Relaxed structures from a DFT study of N on O's site near the interface of amorphous Al2O3 on amorphous InGaZnO4

They can include metastable forms and reference structures, such as a clean host or a free molecule. Learned potentials proposed many of the starting structures, and made any amorphous part.

A periodic cell (Al104Ga40In40NO315Zn40, charge +2, net moment 1 μB), relaxed in HSE06:
540
Lattice="11 11 0 -11 11 0 0 0 25.6374" pbc="T T T"
O -3.422 9.426 0.21
O 0.216 9.903 0.208
O 0.272 20.916 0.248
Ga -2.68 3.72 0.287
O 7.576 9.47 0.34
Ga -2.606 14.697 0.301
In 2.529 3.915 0.484
In 2.61 14.945 0.466
O -5.292 7.162 0.637
Zn -4.091 11.167 0.67
Zn 6.848 11.254 0.652
Zn -7.469 11.515 0.681
Zn 3.571 11.538 0.671
O -1.95 16.286 1.048
O -2.052 5.305 1.073
In -0.088 6.105 1.11
In -7.413 7.51 1.057
In 3.422 7.537 1.109
O 1.324 7.702 1.08
In -1.609 9.031 1.071
Ga -5.369 15.998 1.126
Ga 5.694 16.298 1.104
In 0.002 17.11 1.14
O 1.398 18.704 1.105
In -1.551 20.073 1.117
O 3.847 5.437 1.169
O -5.228 14.098 1.161
O 5.848 14.238 1.224
O 3.839 16.392 1.264
O -1.931 2.662 1.621
O -7.652 9.782 1.581
O 3.315 9.766 1.57
O -7.938 13.201 1.633
O 3.058 13.213 1.62
O -1.874 13.633 1.619
Zn 0.045 13.842 1.633
O 0.386 0.957 1.749
Zn -0.03 2.879 1.653
O 0.41 11.898 1.724
Zn -9.523 9.625 1.838
Zn 1.435 9.768 1.797
O 0.932 4.475 2.163
O 5.654 11.298 2.214
O 0.955 15.444 2.162
O -5.21 11.223 2.308
O -1.308 7.483 2.522
O -2.194 10.529 2.484
O -1.329 18.49 2.526
O 8.85 10.511 2.59
Ga -5.196 13.021 2.598
Ga 5.803 13.074 2.592
O -4.614 16.553 2.754
O -4.612 5.552 2.88
Zn -2.525 16.76 2.889
Zn -2.548 5.762 2.958
O 4.427 7.69 2.978
O -6.683 7.679 3.061
Ga -0.633 11.261 3.096
Ga 10.416 11.281 3.148
In 4.331 9.904 3.417
Ga -8.144 13.004 3.436
Ga 2.865 13.009 3.425
Zn -2.157 2.798 3.543
O 0.427 9.705 3.486
In -6.718 9.842 3.472
Zn -2.128 13.826 3.53
O 0.435 20.684 3.497
O 1.181 6.727 3.679
O 1.106 17.68 3.661
O 7.172 12.935 3.809
O -3.807 12.991 3.784
Ga -0.182 7.939 3.927
O 4.616 13.633 3.912
O -6.38 13.65 3.881
Ga 1.389 15.84 3.949
Ga 1.386 4.876 3.953
Zn 5.037 15.639 4.027
Zn -5.937 15.679 4.026
Ga -0.221 18.92 3.952
O -8.088 11.324 4.111
O 2.913 11.32 4.071
In -3.593 10.869 4.158
O -1.716 15.54 4.235
O 1.653 3.003 4.345
O -1.692 4.495 4.268
Zn 3.011 7.096 4.264
In -4.964 7.307 4.288
In 6.081 7.382 4.345
In 7.527 10.892 4.311
O 1.644 13.975 4.345
Zn 2.913 18.084 4.262
O -4.956 9.361 4.419
O 6.098 9.43 4.356
O -0.89 1.426 4.545
O 3.259 5.157 4.531
O -0.876 12.435 4.481
O 3.24 16.149 4.563
O -3.081 6.87 4.996
Zn -9.368 10.139 5.036
Zn 1.665 10.139 5.019
O -7.994 8.8 5.12
O 3.075 8.821 5.081
O -3.077 17.913 5.059
O -2.214 10.056 5.51
Ga -5.297 13.381 5.522
O 6.219 15.142 5.537
O -4.78 15.171 5.509
Zn 0.114 2.915 5.649
Ga 5.706 13.356 5.557
O -0.344 8.082 5.714
O 8.828 10.089 5.722
Zn 0.153 13.94 5.68
O -0.319 19.063 5.734
O 0.875 4.906 5.857
O -4.412 11.862 5.937
O 0.875 15.886 5.856
In -2.733 4.984 5.966
O 6.641 11.88 6.042
In -2.717 16 5.963
O -5.912 6.799 6.12
O 5.046 6.829 6.104
In 2.787 4.012 6.355
In 2.797 15.027 6.378
In -1.198 11.528 6.497
In -2.318 8.208 6.552
O -6.865 13.298 6.574
O 4.125 13.302 6.591
Zn 0.315 6.537 6.715
O 0.863 10.719 6.709
Zn 0.327 17.505 6.729
In -2.24 19.212 6.708
O -10.094 10.709 6.751
In 9.855 11.509 6.775
In -7.09 8.265 6.931
In 3.9 8.317 6.948
O -1.265 13.594 7.02
O -1.261 2.599 7.091
Zn -8.257 11.91 7.106
Zn 2.734 11.923 7.143
O 1.487 2.526 7.169
O 1.495 13.533 7.198
O -6.815 10.363 7.291
O 4.169 10.397 7.322
Zn -5.345 5.388 7.416
O -1.578 6.303 7.36
Zn -5.356 16.401 7.399
O -1.555 17.232 7.374
O 1.763 7.709 7.605
O 1.812 18.636 7.593
In -4.615 10.798 7.666
O -3.55 4.454 7.805
O -3.92 8.794 7.789
O 7.056 8.791 7.837
In 6.458 10.822 7.785
O -3.572 15.434 7.782
Ga 0.847 9.316 7.936
Ga 0.873 20.235 7.895
O 3.998 4.479 7.971
O 4 15.491 7.998
O -2.551 11.414 8.14
O 8.48 11.425 8.408
In -2.913 13.546 8.488
Ga -6.581 13.709 8.549
O -0.83 19.879 8.483
O -4.914 12.88 8.649
In 8.081 13.581 8.555
Ga 4.399 13.72 8.558
O -0.84 9.068 8.663
O 6.073 12.912 8.655
In 0.259 3.046 8.803
In 0.252 14.018 8.829
Zn -2.429 5.557 9.011
O -6.771 8.307 9.03
O 4.216 8.328 9.047
Zn -2.429 16.489 9.022
O -7.649 12.148 9.09
O 3.33 12.18 9.137
Ga -7.094 10.196 9.182
Ga 3.9 10.228 9.208
O -5.064 6.102 9.31
O 5.913 6.104 9.284
O -9.007 9.737 9.34
O -0.026 1.069 9.439
O 1.992 9.773 9.368
O -0.021 12.084 9.54
O -1.529 3.851 9.645
Zn 2.273 7.596 9.585
In -4.682 8.139 9.635
O -1.572 14.762 9.628
Zn 2.277 18.58 9.579
In 6.31 8.129 9.672
O -5.28 10.367 9.782
O 5.688 10.415 9.847
O 1.66 3.916 10.027
In -1.622 10.913 9.972
O 1.684 14.917 10.003
Zn -9.322 11.512 10.069
Ga -1.011 18.928 10.086
O -2.661 7.095 10.232
Ga -0.989 7.926 10.175
Zn 1.671 11.508 10.175
O -2.659 18.045 10.218
Ga 4.706 5.29 10.381
O 0.504 6.935 10.408
In 9.404 11.215 10.443
O -6.496 14.435 10.362
O 4.528 14.431 10.384
Ga 4.716 16.292 10.403
O 0.495 17.954 10.405
Zn -4.858 12.221 10.552
Zn 6.049 12.345 10.57
O -2.909 12.47 10.591
O 7.982 12.729 10.676
O 3.219 6.417 10.781
O 3.229 17.428 10.782
Ga 2.861 3.028 11.185
Ga 2.864 14.033 11.187
O -1.233 9.393 11.334
O -1.255 20.363 11.285
In 1.212 5.347 11.632
In 1.224 16.361 11.595
In -1.831 3.064 11.716
O -8.835 12.412 11.666
O 2.166 12.442 11.737
In -1.829 13.827 11.721
O -7.602 9.363 11.859
O 3.391 9.358 11.865
O 5.446 5.926 12.037
Zn -3.489 6.368 11.99
Ga -6.764 7.522 12.004
Ga 4.223 7.516 11.994
O -5.091 8.481 11.985
O 5.901 8.472 11.959
Zn -3.442 17.259 11.966
O -5.564 5.937 12.061
O -5.731 12.222 12.244
O -0.071 14.719 12.175
O -0.035 3.705 12.302
O 5.235 12.219 12.278
Zn -6.002 10.336 12.431
Zn 5.018 10.326 12.386
O -2.872 15.509 12.415
O -0.9 1.03 12.516
O 2.834 4.236 12.541
O -2.899 4.638 12.463
O 2.847 15.274 12.51
O -0.855 12.142 12.842
Ga 0.906 1.253 12.974
Ga -1.199 8.964 13.139
Ga 0.969 12.307 13.113
Ga -1.199 19.894 13.084
O -2.697 7.792 13.249
O -2.701 18.741 13.215
Ga -8.723 9.105 13.324
Ga 2.295 9.125 13.349
Zn 4.356 4.891 13.438
O 0.542 19.249 13.424
O 3.265 7.354 13.528
O 0.55 8.301 13.452
Zn 4.351 15.89 13.465
O 3.257 18.364 13.529
O 0.6 5.633 13.661
Ga -5.057 13.042 13.706
Ga 5.963 13.03 13.71
O 0.619 16.584 13.675
Ga 6.687 8.423 13.769
Ga -4.311 8.46 13.802
O -3.206 13.196 13.82
O 7.823 13.206 13.783
O -9.518 10.742 13.874
O 1.554 10.775 13.934
Al -0.003 14.989 13.922
O -5.121 14.846 14.038
O 5.88 14.828 14.037
Al 0.064 4.018 14.1
Al -3.261 4.095 14.097
O -4.761 10.205 14.096
O 6.264 10.176 14.076
Al -3.237 15.06 14.08
O 0.863 2.436 14.334
O 1.01 13.628 14.364
O 9.502 9.959 14.547
O -1.505 9.947 14.639
Al 0.652 7.001 14.675
Al 0.655 17.964 14.665
In -1.698 12.064 14.823
In 9.309 12.075 14.763
O -1.575 3.854 14.862
O -1.521 14.868 14.859
O -3.549 5.602 15.081
O -7.925 9.245 15.113
O 3.117 9.232 15.125
O -3.526 16.572 15.062
O -5.265 7.632 15.25
O 5.744 7.593 15.227
Al -7.367 7.524 15.341
Al 3.646 7.502 15.335
O 4.124 5.689 15.357
O 5.342 12.45 15.392
O -5.692 12.459 15.385
O 4.131 16.715 15.362
O -0.789 7.248 15.642
Al -9.105 10.448 15.617
O -0.805 18.242 15.594
Al 1.959 10.448 15.667
Al -4.823 10.947 15.694
Al 6.195 10.921 15.674
O 3.055 3.385 15.813
O 1.98 6.776 15.77
Al -5.173 16.668 15.826
O 1.973 17.771 15.771
Al -5.18 5.723 15.865
O 3.077 14.416 15.86
O 0.675 4.256 16.035
Al -1.183 19.982 16.017
Al 1.383 2.51 16.067
Al 2.452 5.041 16.079
Al -2.356 6.506 16.069
Al -1.164 8.982 16.107
Al 1.398 13.546 16.123
Al 2.484 16.064 16.138
Al -2.353 17.485 16.069
O -3.187 11.321 16.246
O 7.838 11.312 16.216
O -8.787 11.987 16.307
O 2.241 12.015 16.317
O 8.187 8.249 16.363
O -2.815 8.252 16.383
O 0.487 9.667 16.38
O -0.47 12.885 16.447
Al -6.419 13.761 16.419
Al 4.608 13.771 16.413
O 0.705 15.275 16.397
O 0.44 20.672 16.376
O -0.505 1.876 16.462
Al -1.205 3.576 16.669
Al -1.155 14.585 16.691
O 5.542 9.745 16.802
O -5.472 9.773 16.823
O -5.266 15.094 16.796
O 5.741 15.119 16.791
Al 6.506 8.199 16.927
Al -4.492 8.237 16.951
O -2.072 5.156 17.215
O -2.923 13.821 17.243
O 8.061 13.823 17.248
O -2.069 16.148 17.225
O -7.041 7.688 17.301
O 3.964 7.664 17.301
O -4.361 6.408 17.397
O -4.345 17.376 17.373
Al -3.725 4.341 17.629
Al -3.723 15.327 17.631
O -8.287 10.176 17.727
O 2.737 10.176 17.708
Al 4.192 9.311 17.839
Al -3.102 12.172 17.788
Al 7.901 12.16 17.763
O 2.513 5.202 17.852
Al -6.823 9.332 17.852
O -6.735 12.935 17.936
O 4.301 12.935 17.922
O 2.595 16.231 17.902
O 1.524 2.58 18.051
Al 0.991 9.582 18.083
Al -8.387 12.048 18.142
Al 2.642 12.06 18.145
O 1.535 13.539 18.116
Al 0.977 20.581 18.087
Al 2.727 6.87 18.323
Al 2.751 17.896 18.358
O -0.678 3.525 18.49
O -0.825 9.085 18.521
O -0.707 14.492 18.539
Al 1.126 15.324 18.504
Al -0.121 1.803 18.641
O 1.377 7.952 18.582
O 6.487 11.536 18.645
O 1.38 18.951 18.582
O -0.8 20.093 18.587
Al 1.168 4.298 18.661
O -4.262 8.516 18.732
O 6.706 8.474 18.717
O -4.523 11.582 18.67
Al -0.108 12.788 18.698
O -10.16 11.21 18.835
O -1.673 11.809 18.755
O 9.316 11.837 18.759
O 0.136 5.741 18.929
O 0.861 11.176 18.871
O 0.108 16.756 18.885
Al -1.543 5.054 19.205
Al -3.795 6.803 19.155
Al -1.537 16.048 19.21
Al -3.795 17.774 19.151
O -3.541 4.759 19.338
O -2.054 6.838 19.32
Al -0.31 7.437 19.266
O -2.065 17.832 19.341
Al -0.309 18.439 19.282
Al 5.122 12.516 19.45
O -3.558 15.741 19.353
Al -5.919 12.529 19.481
O -6.454 9.367 19.637
O 4.552 9.361 19.639
Al -1.524 10.289 19.634
Al 9.507 10.324 19.642
Al -4.63 9.995 19.791
Al 6.387 9.969 19.762
O 3.479 6.738 19.932
O -7.687 11.889 19.903
O 3.365 11.897 19.882
O 3.482 17.752 19.966
O 1.846 15.254 20.312
O 0.463 1.939 20.443
O 1.947 4.234 20.353
O -5.034 6.411 20.377
O 5.97 6.403 20.397
O 6.008 13.813 20.409
O -3.012 10.187 20.499
O 8.002 10.167 20.455
O 0.43 12.876 20.491
O -5.102 13.853 20.499
Al -6.153 7.78 20.747
Al 4.859 7.785 20.709
Al -10.028 11.218 20.714
Al 0.951 11.161 20.741
Al 6.157 15.641 20.769
Al -4.83 15.65 20.815
O -1.244 4.712 20.936
O 2.091 9.736 20.886
O -8.964 9.758 20.852
Al -7.274 10.456 20.945
Al 3.756 10.497 20.922
O -5.438 11.382 20.889
O 5.597 11.358 20.896
O -1.251 15.716 20.945
O 0.072 7.483 20.998
Al 2.948 16.453 21.027
O 0.091 18.472 21.015
Al 2.957 5.509 21.08
O -0.569 10.316 21.075
O -0.575 21.419 21.099
Al 1.295 14.011 21.438
Al 1.322 3.006 21.478
O -4.819 8.818 21.466
O 6.215 8.801 21.466
O 4.374 15.521 21.611
Al 6.672 12.701 21.707
O 4.399 4.719 21.816
Al 0.029 5.781 21.789
Al 1.619 8.149 21.763
Al -4.434 12.672 21.805
Al 0.07 16.763 21.789
Al 1.653 19.165 21.763
O 3.655 8.139 22.031
O -7.396 8.275 22.002
O 1.79 6.291 22.138
Al -3.412 9.626 22.119
Al 7.624 9.66 22.085
O 1.835 17.276 22.132
O -2.771 13.351 22.227
O 8.278 13.394 22.209
O -3.843 4.823 22.308
Al -2.132 4.211 22.393
Al -2.108 15.167 22.386
O -3.81 15.87 22.367
O -9.99 11.487 22.53
O 2.66 13.416 22.49
O -8.292 13.469 22.521
O 0.441 3.979 22.622
O 0.966 11.406 22.554
O 0.425 14.963 22.615
O -7.139 10.929 22.751
O 3.833 10.885 22.752
Al -0.431 10.204 22.865
Al 4.139 14.294 22.866
Al -6.85 14.374 22.943
Al -0.381 21.274 22.874
O -1.971 9.052 22.981
O 9.055 9.11 22.988
O -3.995 11.118 23.013
O 7.159 11.202 22.968
O -1.234 5.922 23.076
O 5.538 13.172 23.052
O -5.398 13.386 23.142
O -1.182 16.938 23.096
O 0.728 8.818 23.264
Al 2.428 11.819 23.307
Al -8.526 11.855 23.309
O 0.733 19.849 23.275
O -5.994 6.436 23.577
Al -6.867 7.904 23.619
Al 5.412 11.192 23.581
Al -4.459 5.73 23.706
Al -1.75 7.44 23.747
Al 4.098 8.358 23.668
Al -5.65 10.791 23.703
Al -1.61 18.501 23.712
Al -2.359 12.665 23.831
Al 8.636 12.654 23.808
Al -4.253 16.729 23.827
O 5.484 9.401 24.129
O -3.348 18.225 24.137
O -1.693 3.525 24.194
N 5.152 6.777 24.236
O -3.437 7.118 24.178
O -5.631 9.101 24.23
O -1.05 11.503 24.153
O 9.993 11.538 24.177
O -1.696 14.521 24.177
Al 0.086 3.909 24.31
Al 0.103 14.903 24.309
O 4.101 14.476 24.625
O -6.904 14.499 24.709
O 2.815 8.254 24.802
O 2.828 19.063 24.756
Al 0.983 8.42 25.006
Al 6.683 8.442 24.964
O -8.865 11.538 24.965
O 2.13 11.517 24.973
Al -5.308 13.525 25.013
Al 1.047 19.409 25.015
O -4.341 4.555 25.08
Al 5.723 13.709 25.081
O 0.994 5.125 25.189
O -0.774 7.649 25.215
Al -4.445 8.185 25.175
O -5.818 11.75 25.203
O 5.184 11.893 25.21
O -3.508 12.943 25.179
O 7.487 12.961 25.159
O -4.25 15.636 25.211
O 1.026 16.091 25.196
O -0.726 18.679 25.237
O 0.533 13.534 25.318
O 0.587 2.578 25.353
Al 0.429 0.747 25.512
Al 0.403 11.724 25.466
O 5.473 7.154 25.552
